Simulation summary

Task: estimate the PBEsol result for PbSn₄Se₅ [No. 139].
Answer: calculated bandgap 0.0 eV

Task: estimate the r2SCAN result for the (100) surface plane of Co₃Ni₂Si₁₀ [No. 12] (10.9 Å slab).
Answer: work function 5.0 eV

Task: estimate the PBE result for a neutral Se-on-Mo antisite defect (SeMo) in TaMoS₃Se [No. 156] (24-atom cell, μ_i = μ_i(pure element)) (remark: doubtful: it includes the strain energy of another functional's geometry).
Answer: formation energy 6.0 eV

Q: What does SevenNet-0+D3(BJ) (machine-learned potential) give for MgCd5O6 [C2]?
A: The average volume per atom is 16 Å3/atom.